SrH2PbO2Br2 (Cm), (010) slab, film thickness 10.1 Å | r²SCAN | calculated Eg (direct) 3.697 eV
Sc5SbSe5, film, in (100) orientation,, roughly 12 angstroms thick, using the ordered phase's crystallographic axes, outermost scandium atoms replaced by bismuth | HSE | calculated Eg (direct) 0.912 eV
RbBa2TaO5 (Immm), (100) surface, 8.1 Å film | HSE | calculated Eg (direct) 3.455 eV
PbTe2 (lead telluride) (Pnnm), (001) slab, film thickness 4.7 Å | HSE | calculated Eg (direct) 1.616 eV